| Compound | Symmetry | Theory | Remark | Result |
|---|---|---|---|---|
| anti-CdI2-type OTi₂ | - | hybrid DFT (HSE06) | doubtful: it includes the strain energy of another functional's geometry | E_form -1.9 eV per atom |
| B2 CoAl | Pm-3m | AM05 | doubtful: the average over energy may be far from the value at the Fermi level itself, and can even change the other way | D(E) averaged from about 0.4 eV below to about 0.4 eV above E_F 0.509 states/eV per atom |
| CoGeMn | No. 194 | DFT (r2SCAN) | doubtful | orbital part of the moment on the most strongly magnetic element 0.006 μB |
| Al₃Fe₄Si | No. 123 | DFT-PBEsol | - | E_form -0.5 eV per atom |